LAK predicts that barium ruthenium cadmium oxide (Ba2RuCdO6) (space group Fm-3m) (same cell size and shape as Ba2RuZnO6) has a D(E) averaged from about 0.2 eV below to about 0.2 eV above E_F of 0.516 states/eV per atom, a spin polarization around the Fermi energy of 100 % and a maximum site-projected spin moment of 1.523 μ_B.

HISS predicts that Pt4NiAl2Ru3 (space group Amm2) has a D(E) averaged from about 0.2 eV below to about 0.2 eV above E_F of 0.487 states/eV per atom.

DFT-HSE06 gives ZrTiPd2Cu2Al2 (space group P-4m2) (under uniaxial strain of +2.25% in the [001] direction) a D(E) averaged from about 0.2 eV below to about 0.2 eV above E_F of 0.290 states/eV per atom.

PBEsol+SOC gives CoNiCl6 (space group P-31m) a D(E) averaged from about 0.2 eV below to about 0.2 eV above E_F of 0.495 states/eV per atom, a maximum site-projected spin moment of 0.756 μ_B and a magnitude of the largest atomic orbital magnetic moment of 0.063 μ_B.

DFT-PBEsol predicts that intermetallic V4WIr5 (space group P4/mmm) has a D(E) averaged from about 0.2 eV below to about 0.2 eV above E_F of 0.977 states/eV per atom.

MS-B86bl predicts that intermetallic Rh4Co5Ni (space group P-6m2) has a D(E) averaged from about 0.2 eV below to about 0.2 eV above E_F of 1.107 states/eV per atom, a spin polarization around the Fermi energy of -12.41 % and a maximum site-projected spin moment of 1.952 μ_B.

MGGAC gives silver selenide (Ag2Se3) (space group Immm) (same cell size and shape as Ag2Te3) a D(E) averaged from about 0.2 eV below to about 0.2 eV above E_F of 0.427 states/eV per atom.

MS1 gives Cu2GeTe3 (space group Imm2) (under uniaxial strain of -0.5% in the [001] direction) a D(E) averaged from about 0.2 eV below to about 0.2 eV above E_F of 0.164 states/eV per atom.

HSEsol+SOC predicts that intermetallic IrPtCu2Al2 (space group Fmm2) has a D(E) averaged from about 0.2 eV below to about 0.2 eV above E_F of 0.375 states/eV per atom.

DFT-HSE06 gives Hf2IrRhPd2Ga2 (space group P-4m2) a D(E) averaged from about 0.2 eV below to about 0.2 eV above E_F of 0.421 states/eV per atom.

PBEsol+SOC gives MoPt2-type VPt2 a D(E) averaged from about 0.2 eV below to about 0.2 eV above E_F of 0.707 states/eV per atom.

DFT-r2SCAN gives ZrMoSi (space group I4/mmm) a D(E) averaged from about 0.2 eV below to about 0.2 eV above E_F of 0.489 states/eV per atom, a G_H of 49.11 GPa, an E_Hill of 134.7 GPa, an elastic stiffness coefficient c11 of 193.3 GPa, an elastic stiffness coefficient c12 of 187.5 GPa and an elastic stiffness coefficient c13 of 121.4 GPa.

DFT-r2SCAN gives Sc6In2CN (space group P4/mmm) (shear strain of +0.75% between the [110] and [001] directions) a D(E) averaged from about 0.2 eV below to about 0.2 eV above E_F of 0.370 states/eV per atom, an E_strain of 0.286 meV atom⁻¹ and a shear stress of 0.669 GPa.

HISS predicts that In3P2Sb (space group I4/mmm) (pressure: 2 GPa) has a D(E) averaged from about 0.2 eV below to about 0.2 eV above E_F of 0.355 states/eV per atom.

DFT-r2SCAN predicts that Cr3SiP (space group Cmcm) has a D(E) averaged from about 0.2 eV below to about 0.2 eV above E_F of 0.949 states/eV per atom.

PBEsol+SOC gives tin hafnium tungsten sulfide (SnHfWS6) (space group P3m1) a D(E) averaged from about 0.2 eV below to about 0.2 eV above E_F of 0.208 states/eV per atom.

DFT-r2SCAN gives Zr2W2N3 (space group C2/m) (-1.6% uniaxial strain along [100]) a D(E) averaged from about 0.2 eV below to about 0.2 eV above E_F of 0.246 states/eV per atom, an E_strain of 3.214 meV atom⁻¹ and a uniaxial stress σ (positive in tension) of -5.269 GPa.

HSEsol predicts that rhodium rhenium arsenide (Rh3ReAs4) (space group Pm) ((001) in-plane biaxial strain of -1%) has a D(E) averaged from about 0.2 eV below to about 0.2 eV above E_F of 0.378 states/eV per atom, an E_strain of 2.934 meV atom⁻¹ and an avg. in-plane stress (+ = tension) of -3.182 GPa.

DFT-PBEsol predicts that intermetallic SmAgAuGa2 (space group P4/nmm) (remark: doubtful) has a D(E) averaged from about 0.2 eV below to about 0.2 eV above E_F of 2.853 states/eV per atom.

DFT-PBEsol predicts that intermetallic Nb7Ru (space group I4/mmm) has a D(E) averaged from about 0.2 eV below to about 0.2 eV above E_F of 0.788 states/eV per atom, a G_H of 68.84 GPa, an E_Hill of 185.5 GPa, an elastic stiffness coefficient c11 of 291.9 GPa, an elastic stiffness coefficient c12 of 182.6 GPa and an elastic stiffness coefficient c13 of 139.1 GPa.

DFT (LDA) gives intermetallic TiNi5 (space group Cmmm) (+1.5% biaxial strain parallel to (001), zero out-of-plane strain) a D(E) averaged from about 0.2 eV below to about 0.2 eV above E_F of 1.078 states/eV per atom.

DFT-HSE06 gives palladium indium antimonide (Pd5InSb) (space group P4/mmm) a D(E) averaged from about 0.2 eV below to about 0.2 eV above E_F of 0.138 states/eV per atom.

DFT-PBEsol predicts that yttrium cobalt antimonide (Y2Co5Sb2) (space group P4/mmm) has a D(E) averaged from about 0.2 eV below to about 0.2 eV above E_F of 0.933 states/eV per atom, a spin polarization around the Fermi energy of -63.53 %, a G_H of 28.58 GPa, an E_Hill of 79.32 GPa, an elastic stiffness coefficient c11 of 141.5 GPa and an elastic stiffness coefficient c12 of 99.83 GPa.

DFT-PBEsol predicts that FeZnPb2O6 (space group R3) (-1.5% uniaxial strain along [0001]) has a D(E) averaged from about 0.2 eV below to about 0.2 eV above E_F of 0.229 states/eV per atom, a spin polarization around the Fermi energy of -60.54 %, a maximum site-projected spin moment of 3.654 μ_B, an E_strain of 1.200 meV atom⁻¹ and a uniaxial stress σ (positive in tension) of -1.790 GPa.